DFT results

crystalline InGaZnO4 (R3m) at a substitutional Sc doping level of 1.4×10²¹/cm³ (Zn-site fraction 11.1%), crystal with Ga and Zn in separate layers, periodic array of neutral dopants, at the undoped r2SCAN lattice, no spin-orbit coupling by r2SCAN (remark: the same calculation in HSE06 missed its lab check) -> optical effective mass along c (undoped host with as many electrons in rigid bands) 0.519 m_e, optical effective mass perpendicular to c (undoped host with as many electrons in rigid bands) 0.444 m_e
Hf-doped InGaZnO4 (R3m, 4% of In sites, 4.9×10²⁰ cm⁻³), crystal with Ga and Zn in separate layers, periodic array of neutral dopants, at the undoped r2SCAN lattice, site symmetry 3m, no spin-orbit coupling by LAK on r²SCAN geometries (remark: the same calculation in HSE06 missed its lab check; another form is close in energy, and other methods may prefer it) -> optical effective mass along c (undoped host with as many electrons in rigid bands) 0.361 m_e, optical effective mass perpendicular to c (undoped host with as many electrons in rigid bands) 0.358 m_e
ZnO (P63mc) with Ge on 2.08% of the Zn sites (8.8×10²⁰ cm⁻³), periodic array of neutral dopants, at the undoped r2SCAN lattice, site symmetry 3m, no spin-orbit coupling by HSE06 on r²SCAN geometries (remark: this method missed its lab check) -> optical effective mass along c (undoped host with as many electrons in rigid bands) 0.482 m_e, optical effective mass perpendicular to c (undoped host with as many electrons in rigid bands) 0.501 m_e
ZnO (space group P63mc) doped with 2.6×10²¹ cm⁻³ Ti (6.25% of the Zn sublattice), periodic array of neutral dopants, at the undoped r2SCAN lattice, site symmetry m, no spin-orbit coupling by r2SCAN (remark: the same calculation in HSE06 missed its lab check; another form is close in energy, and other methods may prefer it) -> optical effective mass along c (undoped host with as many electrons in rigid bands) 0.570 m_e, optical effective mass perpendicular to c (undoped host with as many electrons in rigid bands) 0.592 m_e
GaAlAs2:Te (P-4m2, [Te] = 6.8×10²⁰ cm⁻³, 3.12% of As sites), ordered alloy, periodic array of neutral dopants, at the undoped r2SCAN lattice, no spin-orbit coupling by TASK on r²SCAN geometries (remark: the same calculation in HSE06 missed its lab check) -> optical effective mass along c (undoped host with as many electrons in rigid bands) 0.379 m_e, optical effective mass perpendicular to c (undoped host with as many electrons in rigid bands) 0.320 m_e
ZnO (P63mc) with V on 1.39% of the Zn sites (5.9×10²⁰ cm⁻³), periodic array of neutral dopants, at the undoped r2SCAN lattice, no spin-orbit coupling by LAK on r²SCAN geometries (remark: the same calculation in HSE06 missed its lab check) -> optical effective mass along c (undoped host with as many electrons in rigid bands) 0.389 m_e, optical effective mass perpendicular to c (undoped host with as many electrons in rigid bands) 0.403 m_e
wurtzite CdSe (P6₃mc) in which Ga replaces 6.25% of the Cd atoms, a dopant density of 1.1×10²¹ cm⁻³, periodic array of neutral dopants, at the undoped r2SCAN+rVV10 lattice, no spin-orbit coupling by HSE06 on r²SCAN geometries (remark: this method missed its lab check) -> optical effective mass along c (undoped host with as many electrons in rigid bands) 0.422 m_e, optical effective mass perpendicular to c (undoped host with as many electrons in rigid bands) 0.454 m_e
Zr-doped 2H-MoS2 (P63/mmc, 12.5% of Mo sites substituted, 2.3×10²¹ cm⁻³), bulk layered crystal, periodic array of neutral dopants, at the undoped r2SCAN+rVV10 lattice, no spin-orbit coupling by r²SCAN on r²SCAN+rVV10 geometries (remark: the same calculation in HSE06 missed its lab check) -> optical effective mass along c (undoped host with as many holes in rigid bands) 1.63 m_e, optical effective mass perpendicular to c (undoped host with as many holes in rigid bands) 0.929 m_e
2H-MoSe2 (P63/mmc) with I on 2.08% of the Se sites (6.7×10²⁰ cm⁻³), bulk layered crystal, periodic array of neutral dopants, at the undoped r2SCAN+rVV10 lattice, no spin-orbit coupling by r²SCAN on r²SCAN+rVV10 geometries (remark: the same calculation in HSE06 missed its lab check) -> optical effective mass along c (undoped host with as many electrons in rigid bands) 0.611 m_e, optical effective mass perpendicular to c (undoped host with as many electrons in rigid bands) 0.715 m_e
InN (P63mc) with C on 2.78% of the In sites (8.9×10²⁰ cm⁻³), periodic array of neutral dopants, at the undoped r2SCAN lattice, site symmetry m, no spin-orbit coupling by r2SCAN (remark: the same calculation in HSE06 missed its lab check) -> optical effective mass along c (undoped host with as many electrons in rigid bands) 0.402 m_e, optical effective mass perpendicular to c (undoped host with as many electrons in rigid bands) 0.440 m_e
Ce_Ga-doped α-Ga2O3 (R-3c) at 3.12% Ga-site occupancy (1.3×10^21 cm^-3), periodic array of neutral dopants, at the undoped r2SCAN lattice, no spin-orbit coupling by r2SCAN (remark: the same calculation in HSE06 missed its lab check; dopant states pin the Fermi level, so the carrier count is an estimate) -> optical effective mass along c (undoped host with as many electrons in rigid bands) 0.332 m_e, optical effective mass perpendicular to c (undoped host with as many electrons in rigid bands) 0.320 m_e
InN (P63mc) with Si on 6.25% of the In sites (2.0×10²¹ cm⁻³), periodic array of neutral dopants, at the undoped r2SCAN lattice, no spin-orbit coupling by HSE06 on r²SCAN geometries (remark: this method missed its lab check) -> optical effective mass along c (undoped host with as many electrons in rigid bands) 0.496 m_e, optical effective mass perpendicular to c (undoped host with as many electrons in rigid bands) 0.536 m_e
V-doped 2H-WSe2 (P63/mmc, 12.5% of W sites substituted, 2.0×10²¹ cm⁻³), bulk layered crystal, periodic array of neutral dopants, at the undoped r2SCAN+rVV10 lattice, no spin-orbit coupling by r²SCAN on r²SCAN+rVV10 geometries (remark: the same calculation in HSE06 missed its lab check) -> optical effective mass along c (undoped host with as many holes in rigid bands) 1.45 m_e, optical effective mass perpendicular to c (undoped host with as many holes in rigid bands) 0.760 m_e
H-doped ZnO (P63mc, 1.39% of O sites substituted, 5.9×10²⁰ cm⁻³), periodic array of neutral dopants, at the undoped r2SCAN lattice, no spin-orbit coupling by r2SCAN (remark: the same calculation in HSE06 missed its lab check) -> optical effective mass along c (undoped host with as many electrons in rigid bands) 0.385 m_e, optical effective mass perpendicular to c (undoped host with as many electrons in rigid bands) 0.401 m_e
Zn2SnO4 (P4122) doped with 3.1×10^21 cm^-3 Sb on Sn sites (25% substitution), periodic array of neutral dopants, at the undoped r2SCAN lattice, no spin-orbit coupling by TASK on r²SCAN geometries (remark: the same calculation in HSE06 missed its lab check) -> optical effective mass along c (undoped host with as many electrons in rigid bands) 0.599 m_e, optical effective mass perpendicular to c (undoped host with as many electrons in rigid bands) 0.630 m_e